Simulation summary

* Sc3RuIr2Ga3 (P-62m): PBEsol+DMFT largest local d moment surviving at long times in the paramagnet 0.074 μ_B, largest instantaneous d-shell magnetic moment 1.461 μ_B, effective mass enhancement 1.022
* HfWMn4 (F-43m), [111] axis strained uniaxially by +4.5%: PBEsol+DMFT largest local d moment surviving at long times in the paramagnet 0.855 μ_B, largest instantaneous d-shell magnetic moment 2.196 μ_B, effective mass enhancement 1.692
* MnAu5 (Amm2): PBEsol+DMFT (remark: not the ground state) largest local d moment surviving at long times in the paramagnet 3.884 μ_B, largest instantaneous d-shell magnetic moment 3.966 μ_B
* IrCo3Ni3 (R3m): PBEsol+DMFT largest local d moment surviving at long times in the paramagnet 0.971 μ_B, largest instantaneous d-shell magnetic moment 1.687 μ_B, effective mass enhancement 2.255
* IrRh6In (P4/mmm), +1.5% uniaxial strain along [001]: PBEsol+DMFT largest local d moment surviving at long times in the paramagnet 0.117 μ_B, largest instantaneous d-shell magnetic moment 1.316 μ_B, effective mass enhancement 1.170
* Mn2Co4AlSi (R-3m): PBEsol+DMFT largest local d moment surviving at long times in the paramagnet 3.285 μ_B, largest instantaneous d-shell magnetic moment 3.492 μ_B
* FeBi2F8 (C2/m), under biaxial strain of +1% in the (001) plane: PBEsol+DMFT largest local d moment surviving at long times in the paramagnet 3.920 μ_B, largest instantaneous d-shell magnetic moment 3.931 μ_B
* Hf2VSe3Te3 (P3m1), same cell size and shape as Hf2TaSe3Te3: PBEsol+DMFT largest local d moment surviving at long times in the paramagnet 1.495 μ_B, largest instantaneous d-shell magnetic moment 2.247 μ_B, effective mass enhancement 2.462
* CoGaAl (P42/mmc): PBEsol+DMFT largest local d moment surviving at long times in the paramagnet 0.108 μ_B, largest instantaneous d-shell magnetic moment 1.341 μ_B, effective mass enhancement 1.224
* Mn3Al (P63/mmc), on the lattice of Mn3Ga: PBEsol+DMFT largest local d moment surviving at long times in the paramagnet 1.349 μ_B, largest instantaneous d-shell magnetic moment 2.355 μ_B, effective mass enhancement 3.045
* MgCo2BiO6 (R3), under biaxial strain of -2% in the (0001) plane: PBEsol+DMFT largest local d moment surviving at long times in the paramagnet 0.469 μ_B, largest instantaneous d-shell magnetic moment 1.357 μ_B, effective mass enhancement 1.413
* Mo2CrRhN (P4/mmm): PBEsol+DMFT largest local d moment surviving at long times in the paramagnet 0.797 μ_B, largest instantaneous d-shell magnetic moment 2.167 μ_B, effective mass enhancement 1.453